amorphous-phase InGaZnO₄, O atom (bonded to 3 In and 1 Zn; 3.33 Å from the defect) at an O vacancy (charge +2; the missing O was bonded to 1 In, 1 Ga and 1 Zn; nearest metals Zn at 2.3 Å, In at 2.6 Å, Ga at 2.7 Å, Zn at 3.2 Å and In at 3.4 Å) / HSE06 on r²SCAN geometries (remark: such values missed their lab check; a learned potential made the glass) / C_Q(¹⁷O) 4.69 MHz